Calculated properties

crystal & space group & theory & result \\
\hline
Sc4MgRh5 & P4/mmm, #123 & DFT (r2SCAN) & nearest neighbours (Sc–Rh) 2.72 Å; nearest neighbours (Mg–Rh) 2.74 Å \\
Hf9InSn2 & P4/mmm, #123 & DFT (r2SCAN) & nearest neighbours (Hf–Sn) 3.11 Å; nearest neighbours (Hf–Hf) 3.12 Å; nearest neighbours (Hf–In) 3.12 Å \\